{"compound": "TiNi4", "space_group": "I4/m", "system": "(110) surface, 7.9 Å film", "method": "HSE12s", "calculated bandgap energy [eV]": 0.00}
{"compound": "Mg2V3O8", "space_group": "C2/m", "system": "(100) surface plane, thickness t = 9.8 Å", "method": "HISS", "largest on-site spin moment [Bohr magnetons]": 0.839}